DFT results

With hybrid DFT (HSE06), we obtain for Li2TiS3 [R-3] a static εr of 40.7.

Calculations on Na5Mn2GaF12 [P-1] with r2SCAN+U, with HSE06's ε∞ yield a static εr of 9.5.

With DFT (r2SCAN), we obtain for SmAcBe2O5 [Cc] a static εr of 25.0.

With DFT (r2SCAN), we obtain for Bi3S4Cl [C2/m] a static εr of 32.3.